{"formula": "NbAlRu", "sg": "Pmma", "xc": "DFT (r2SCAN)", "bulk modulus [GPa]": 184}
{"formula": "RbK2Cu3Sb2", "sg": "R-3m, No. 166", "case": "in the unit cell of RbK2Cu3As2", "xc": "DFT (r2SCAN)", "elastic constant C33 [GPa]": 71.16, "elastic constant C44 [GPa]": 23.45, "Poisson's ratio (Hill average)": 0.314, "longitudinal speed of sound in a polycrystal [km/s]": 3.626, "transverse speed of sound in a polycrystal [km/s]": 1.889, "elastic Debye temperature [K]": 215.1}